| compound | space group | functional | result |
|---|---|---|---|
| monoclinic Se$_5$Sr$_6$Te | C2/m, #12 | r2SCAN+rVV10 | √⟨u_a²⟩ of Se at 298 K 0.099 Å; u$_{rms}$(Se) along b at 298 K 0.098 Å; √⟨u_c²⟩ of Se at 298 K 0.099 Å |
| tetragonal Ba$_3$Fe$_2$O$_5$Te | P4/mmm, #123 | r2SCAN meta-GGA | √⟨u_c²⟩ of Te at 298 K 0.104 Å; rms thermal displacement of Te atoms normal to the c axis at 298 K 0.085 Å |
| monoclinic K$_2$S$_3$Te | P2$_1$/c, #14 | r2SCAN+rVV10 | √⟨u_a²⟩ of K at 298 K 0.165 Å; u$_{rms}$(K) along b at 298 K 0.174 Å; √⟨u_c²⟩ of K at 298 K 0.161 Å; √⟨u_a²⟩ of Te at 298 K 0.153 Å; u$_{rms}$(Te) along b at 298 K 0.152 Å; √⟨u_c²⟩ of Te at 298 K 0.148 Å |
| Hf5Ge4 | Pnma | r2SCAN meta-GGA | √⟨u_a²⟩ of Hf at 298 K 0.068 Å; u$_{rms}$(Hf) along b at 298 K 0.065 Å; √⟨u_c²⟩ of Hf at 298 K 0.065 Å; √⟨u_a²⟩ of Ge at 298 K 0.071 Å; u$_{rms}$(Ge) along b at 298 K 0.069 Å; √⟨u_c²⟩ of Ge at 298 K 0.069 Å |
| Bi2P4O13 | C2/c | r2SCAN meta-GGA | √⟨u_a²⟩ of O at 298 K 0.109 Å; u$_{rms}$(O) along b at 298 K 0.113 Å; √⟨u_c²⟩ of O at 298 K 0.113 Å |
| tetragonal Cr$_2$MoO$_6$ | P4$_2$/mnm, #136 | r2SCAN+U | √⟨u_c²⟩ of Cr at 298 K 0.051 Å; rms thermal displacement of Cr atoms normal to the c axis at 298 K 0.057 Å; √⟨u_c²⟩ of Mo at 298 K 0.050 Å; rms thermal displacement of Mo atoms normal to the c axis at 298 K 0.055 Å; √⟨u_c²⟩ of O at 298 K 0.063 Å; rms thermal displacement of O atoms normal to the c axis at 298 K 0.070 Å |
| orthorhombic BGaNi$_2$O$_5$ | Pbam, #55 | r2SCAN+U | √⟨u_a²⟩ of Ni at 298 K 0.062 Å; u$_{rms}$(Ni) along b at 298 K 0.060 Å; √⟨u_c²⟩ of Ni at 298 K 0.067 Å; √⟨u_a²⟩ of Ga at 298 K 0.058 Å; u$_{rms}$(Ga) along b at 298 K 0.066 Å; √⟨u_c²⟩ of Ga at 298 K 0.058 Å |
| KHSeO3 | P-1 | r2SCAN meta-GGA | √⟨u_a²⟩ of Se at 298 K 0.131 Å; u$_{rms}$(Se) along b at 298 K 0.115 Å; √⟨u_c²⟩ of Se at 298 K 0.117 Å; √⟨u_a²⟩ of O at 298 K 0.155 Å; u$_{rms}$(O) along b at 298 K 0.137 Å; √⟨u_c²⟩ of O at 298 K 0.151 Å |
| olivine-type CoO$_4$P | - | r2SCAN+U | √⟨u_a²⟩ of O at 298 K 0.082 Å; u$_{rms}$(O) along b at 298 K 0.087 Å; √⟨u_c²⟩ of O at 298 K 0.082 Å |
| ZnBeS2 | Pna21 | r2SCAN meta-GGA | √⟨u_a²⟩ of Zn at 298 K 0.093 Å; u$_{rms}$(Zn) along b at 298 K 0.092 Å; √⟨u_c²⟩ of Zn at 298 K 0.092 Å; √⟨u_a²⟩ of Be at 298 K 0.090 Å; u$_{rms}$(Be) along b at 298 K 0.090 Å; √⟨u_c²⟩ of Be at 298 K 0.090 Å |
| monoclinic Ca$_2$NbO$_6$Pd | P2$_1$/m, #11 | r2SCAN meta-GGA | √⟨u_a²⟩ of Ca at 298 K 0.085 Å; u$_{rms}$(Ca) along b at 298 K 0.089 Å; √⟨u_c²⟩ of Ca at 298 K 0.081 Å; √⟨u_a²⟩ of Pd at 298 K 0.061 Å; u$_{rms}$(Pd) along b at 298 K 0.059 Å; √⟨u_c²⟩ of Pd at 298 K 0.061 Å |
| hexagonal BeNaSb | P6$_3$/mmc, #194 | r2SCAN meta-GGA | √⟨u_c²⟩ of Na at 298 K 0.145 Å; rms thermal displacement of Na atoms normal to the c axis at 298 K 0.159 Å; √⟨u_c²⟩ of Be at 298 K 0.143 Å; rms thermal displacement of Be atoms normal to the c axis at 298 K 0.096 Å; √⟨u_c²⟩ of Sb at 298 K 0.138 Å; rms thermal displacement of Sb atoms normal to the c axis at 298 K 0.083 Å |
| orthorhombic CrS$_4$TiZn | Imma, #74 | r2SCAN meta-GGA | √⟨u_a²⟩ of Ti at 298 K 0.088 Å; u$_{rms}$(Ti) along b at 298 K 0.090 Å; √⟨u_c²⟩ of Ti at 298 K 0.090 Å; √⟨u_a²⟩ of S at 298 K 0.084 Å; u$_{rms}$(S) along b at 298 K 0.084 Å; √⟨u_c²⟩ of S at 298 K 0.086 Å |
| Ba2CdB6O12 | R-3 | r2SCAN meta-GGA | √⟨u_c²⟩ of O at 298 K 0.152 Å; rms thermal displacement of O atoms normal to the c axis at 298 K 0.088 Å |
| monoclinic FeRbS$_2$ | C2/c, #15 | r2SCAN+rVV10 | √⟨u_a²⟩ of S at 298 K 0.136 Å; u$_{rms}$(S) along b at 298 K 0.141 Å; √⟨u_c²⟩ of S at 298 K 0.117 Å |
| NaGdMgWO6 | P21 | r2SCAN meta-GGA | √⟨u_a²⟩ of Na at 298 K 0.109 Å; u$_{rms}$(Na) along b at 298 K 0.120 Å; √⟨u_c²⟩ of Na at 298 K 0.118 Å; √⟨u_a²⟩ of Gd at 298 K 0.068 Å; u$_{rms}$(Gd) along b at 298 K 0.067 Å; √⟨u_c²⟩ of Gd at 298 K 0.068 Å |
| triclinic Ca$_2$CrN$_3$ | P$\bar{1}$, #2 | r2SCAN meta-GGA | √⟨u_a²⟩ of N at 298 K 0.099 Å; u$_{rms}$(N) along b at 298 K 0.088 Å; √⟨u_c²⟩ of N at 298 K 0.084 Å |
| monoclinic As$_2$P$_6$Sr$_5$ | C2/m, #12 | r2SCAN+rVV10 | √⟨u_a²⟩ of P at 298 K 0.090 Å; u$_{rms}$(P) along b at 298 K 0.084 Å; √⟨u_c²⟩ of P at 298 K 0.091 Å |
| orthorhombic K$_2$O$_3$Pb | Cmc2$_1$, #36 | r2SCAN meta-GGA | √⟨u_a²⟩ of K at 298 K 0.128 Å; u$_{rms}$(K) along b at 298 K 0.139 Å; √⟨u_c²⟩ of K at 298 K 0.139 Å; √⟨u_a²⟩ of Pb at 298 K 0.106 Å; u$_{rms}$(Pb) along b at 298 K 0.106 Å; √⟨u_c²⟩ of Pb at 298 K 0.080 Å |
| orthorhombic NiSiTe | Pca2$_1$, #29 | r2SCAN meta-GGA | √⟨u_a²⟩ of Te at 298 K 0.068 Å; u$_{rms}$(Te) along b at 298 K 0.074 Å; √⟨u_c²⟩ of Te at 298 K 0.067 Å |
| Zn3Ga2Se6 | R3 | r2SCAN meta-GGA | √⟨u_c²⟩ of Zn at 298 K 0.119 Å; rms thermal displacement of Zn atoms normal to the c axis at 298 K 0.115 Å; √⟨u_c²⟩ of Ga at 298 K 0.102 Å; rms thermal displacement of Ga atoms normal to the c axis at 298 K 0.105 Å; √⟨u_c²⟩ of Se at 298 K 0.101 Å; rms thermal displacement of Se atoms normal to the c axis at 298 K 0.102 Å |
| monoclinic MgO$_{10}$P$_2$Ti$_2$ | P2$_1$/c, #14 | r2SCAN meta-GGA | √⟨u_a²⟩ of P at 298 K 0.061 Å; u$_{rms}$(P) along b at 298 K 0.060 Å; √⟨u_c²⟩ of P at 298 K 0.067 Å; √⟨u_a²⟩ of O at 298 K 0.090 Å; u$_{rms}$(O) along b at 298 K 0.083 Å; √⟨u_c²⟩ of O at 298 K 0.090 Å |
| Mg14NiCoO16 | Pmmm | r2SCAN+U | √⟨u_a²⟩ of Mg at 298 K 0.063 Å; u$_{rms}$(Mg) along b at 298 K 0.063 Å; √⟨u_c²⟩ of Mg at 298 K 0.063 Å; √⟨u_a²⟩ of Ni at 298 K 0.058 Å; u$_{rms}$(Ni) along b at 298 K 0.057 Å; √⟨u_c²⟩ of Ni at 298 K 0.059 Å |
| Rb2CoO3 | Cmce | r2SCAN+U | √⟨u_a²⟩ of Rb at 298 K 0.128 Å; u$_{rms}$(Rb) along b at 298 K 0.135 Å; √⟨u_c²⟩ of Rb at 298 K 0.130 Å; √⟨u_a²⟩ of Co at 298 K 0.085 Å; u$_{rms}$(Co) along b at 298 K 0.105 Å; √⟨u_c²⟩ of Co at 298 K 0.092 Å |
| trigonal BaO$_6$TeZr | P$\bar{3}$1c, #163 | r2SCAN meta-GGA | √⟨u_c²⟩ of Ba at 298 K 0.083 Å; rms thermal displacement of Ba atoms normal to the c axis at 298 K 0.112 Å; √⟨u_c²⟩ of Zr at 298 K 0.110 Å; rms thermal displacement of Zr atoms normal to the c axis at 298 K 0.073 Å; √⟨u_c²⟩ of Te at 298 K 0.083 Å; rms thermal displacement of Te atoms normal to the c axis at 298 K 0.070 Å |
| monoclinic B$_6$Dy$_4$O$_{15}$ | C2/c, #15 | r2SCAN meta-GGA | √⟨u_a²⟩ of Dy at 298 K 0.062 Å; u$_{rms}$(Dy) along b at 298 K 0.065 Å; √⟨u_c²⟩ of Dy at 298 K 0.063 Å; √⟨u_a²⟩ of B at 298 K 0.065 Å; u$_{rms}$(B) along b at 298 K 0.061 Å; √⟨u_c²⟩ of B at 298 K 0.064 Å |
| hexagonal Ba$_3$GdO$_9$Ru$_2$ | P6$_3$/mmc, #194 | r2SCAN meta-GGA | √⟨u_c²⟩ of O at 298 K 0.100 Å; rms thermal displacement of O atoms normal to the c axis at 298 K 0.104 Å |
| CaAgP | Pnma | r2SCAN meta-GGA | √⟨u_a²⟩ of Ca at 298 K 0.090 Å; u$_{rms}$(Ca) along b at 298 K 0.091 Å; √⟨u_c²⟩ of Ca at 298 K 0.089 Å; √⟨u_a²⟩ of Ag at 298 K 0.131 Å; u$_{rms}$(Ag) along b at 298 K 0.111 Å; √⟨u_c²⟩ of Ag at 298 K 0.100 Å |
| monoclinic CaO$_4$Sr | C2, #5 | r2SCAN meta-GGA | √⟨u_a²⟩ of Sr at 298 K 0.080 Å; u$_{rms}$(Sr) along b at 298 K 0.081 Å; √⟨u_c²⟩ of Sr at 298 K 0.082 Å; √⟨u_a²⟩ of Ca at 298 K 0.088 Å; u$_{rms}$(Ca) along b at 298 K 0.083 Å; √⟨u_c²⟩ of Ca at 298 K 0.084 Å |
| hexagonal CW | - | r2SCAN meta-GGA | √⟨u_c²⟩ of W at 298 K 0.033 Å; rms thermal displacement of W atoms normal to the c axis at 298 K 0.036 Å; √⟨u_c²⟩ of C at 298 K 0.052 Å; rms thermal displacement of C atoms normal to the c axis at 298 K 0.054 Å |
| monoclinic Al$_2$Te$_5$ | C2/m, #12 | r2SCAN+rVV10 | √⟨u_a²⟩ of Al at 298 K 0.132 Å; u$_{rms}$(Al) along b at 298 K 0.118 Å; √⟨u_c²⟩ of Al at 298 K 0.144 Å; √⟨u_a²⟩ of Te at 298 K 0.137 Å; u$_{rms}$(Te) along b at 298 K 0.120 Å; √⟨u_c²⟩ of Te at 298 K 0.138 Å |
| K2BeO2 | P21/c | r2SCAN meta-GGA | √⟨u_a²⟩ of O at 298 K 0.125 Å; u$_{rms}$(O) along b at 298 K 0.148 Å; √⟨u_c²⟩ of O at 298 K 0.142 Å |